HSE06 ΔSCF on r²SCAN geometries run on amorphous InGaZnO4 of low density (5.53 g/cm³), O atom (neighbours Ga at 1.83 Å (which has 4 O), Zn at 1.91 Å (4 O), In at 2.13 Å (5 O); 3.3 Å from the defect) at an O vacancy holding one H (charge -1; as H on metal; the missing O was bonded to 1 Ga and 2 Zn; nearest metals Ga at 1.6 Å, Zn at 2.4 Å, Zn at 2.8 Å, Zn at 3.3 Å and Ga at 3.3 Å) (remark: not checked against measurements; a learned potential made the glass; metals trap two of the electrons, and in HSE06 such forms are almost never as stable as charge +1; without the cell's charged background, about 0.2 eV higher per unit of positive charge) finished: ΔEB(O 1s) with respect to the pristine-film O average = -0.54 eV